Task: estimate the a learned potential, in random cells that it relaxed and DFT didn't result for Re3BeAlSi4 [Imm2] (pair: Be Si).
Answer: MLIP ordering energy 2 meV atom⁻¹

Q: What does a learned potential, in random cells that it relaxed and DFT didn't give for ScHfC2 [R-3m] (pair: Hf Sc)?
A: The MLIP ordering energy is 7 meV atom⁻¹.